At the HSE06+D3(BJ) level, C<sub>28</sub>H<sub>16</sub>S<sub>2</sub> in P2<sub>1</sub>/c shows a computed smallest direct gap of 2.871 eV.
At the N12 level, ordered Ta<sub>0.5</sub>Nb<sub>1.5</sub>CoSi<sub>2</sub> in C2 shows a density of states within about 0.2 eV of the Fermi energy of 0.641 states/eV per atom.